Computed values

Q: What does Boltzmann equation in PET-OMat, on a structure that the potential relaxed and DFT didn't give for NpTi2O6 (space group C2/m, monoclinic) (temperature: 300)?
A: The average lattice thermal conductivity at 300 K from the Boltzmann transport equation with a machine-learned potential is 4.34 W/(m·K), the lattice contribution to the thermal conductivity at 300 K, maximum over all directions (Boltzmann transport, machine-learnt potential) is 5.62 W/(m·K), the κ_L along the lowest-κ direction at 300 K (MLIP, BTE) is 3.49 W/(m·K), the ratio of largest to smallest principal lattice thermal conductivity at 300 K from the phonon Boltzmann equation with a machine-learnt potential is 1.61, the isotopically pure mean κ_L at 300 K (MLIP, BTE) is 4.35 W/(m·K) and the average phonon linewidth as a percentage of frequency at 300 K from a BTE calculation with a machine learning potential (MLP) is 5.00 %.

Task: estimate the r2SCAN+U result for SmBiAl2Mo2O12 (space group Pc, monoclinic) (remark: 4f moments left out).
Answer: net spin moment 0.00 μB/atom

Task: estimate the HSE06 result for Si2O (space group P63/mmc, hexagonal).
Answer: calculated E_gap 0.00 eV

Task: estimate the r²SCAN result for the (210) facet of Hf3Ge (space group P42/n, tetragonal).
Answer: work function Φ 3.56 eV

Q: What does GGA-PBEsol give for Sr4Pt6O19 (space group I23, cubic)?
A: The shear modulus is 39 GPa and the tensile modulus is 105 GPa.

Q: What does r²SCAN give for the (102) facet of Fe5SiB2 (space group I4/mcm, tetragonal)?
A: The surface energy per unit area is 2.35 J m-2.

Task: estimate the Boltzmann equation in PET-MAD, on a structure that the potential relaxed and DFT didn't result for K7NaPb2Ge6 (space group Pa-3, cubic) (temperature: 300).
Answer: average lattice thermal conductivity at 300 K from the Boltzmann transport equation with a machine-learned potential 0.19 W/(m·K), lattice contribution to the thermal conductivity at 300 K, maximum over all directions (Boltzmann transport, machine-learnt potential) 0.19 W/(m·K), κ_L along the lowest-κ direction at 300 K (MLIP, BTE) 0.19 W/(m·K), ratio of largest to smallest principal lattice thermal conductivity at 300 K from the phonon Boltzmann equation with a machine-learnt potential 1.00, isotopically pure mean κ_L at 300 K (MLIP, BTE) 0.19 W/(m·K) and average phonon linewidth as a percentage of frequency at 300 K from a BTE calculation with a machine learning potential (MLP) 7.21 %

Task: estimate the r²SCAN result for the (10-10) surface of Ni2BeSi2 (space group P-3m1) (no spin).
Answer: surface energy per unit area 1.78 J m-2

Task: estimate the r2SCAN+rVV10 result for gallium bismide (space group P4/nmm, tetragonal).
Answer: K_0 43 GPa

Task: estimate the r2SCAN+rVV10 result for KMnHTe (space group Cmcm).
Answer: shear modulus 14 GPa and tensile modulus 33 GPa

Q: What does r2SCAN+U give for BiCu2O2(AsO4) (space group Pnma)?
A: The K_0 is 103 GPa.

Task: estimate the r²SCAN result for Fe3AlTe2 (space group P63/mmc, hexagonal).
Answer: cell volume per atom 20.7 Å³/atom

Q: What does HSE06 give for Sc2PdPtBiSb (space group I212121)?
A: The net spin moment is 0.00 μB/atom.

Task: estimate the G₀W₀@PBEsol result for Sc3S4 (space group R-3m, rhombohedral) (start: PBEsol).
Answer: G0W0/PBEsol hot-electron lifetime at 2 eV 2.2 fs, electron inelastic mean free path at 2 eV (G0W0 on top of PBEsol) 0.4 nm, hole lifetime at 2 eV (G0W0 on PBEsol) 14.8 fs, hole inelastic mean free path at 2 eV (G0W0 on top of PBEsol) 2.2 nm and electron inelastic mean free path at 5 eV (G0W0 on top of PBEsol) 0.6 nm

Task: estimate the r²SCAN result for MgWSiN4 (space group R3, rhombohedral) (NM calculation).
Answer: K_0 149 GPa

Q: What does HSE06 give for Hf2Ta2O9 (space group P2/m, monoclinic)?
A: The calculated minimum direct energy gap is 4.98 eV and the calculated band gap in the presence of spin-orbit coupling is 4.18 eV.